First-principles data

When YTeI [Pmmn, orthorhombic] (gap: HSE06, wavelength: 589, thickness: 500) is calculated with r2SCAN with independent particles and HSE06's gap, at 589 nm, the RI at 589 nm is 2.75 and the birefringence value (Δn) at λ = 589 nm is 0.400.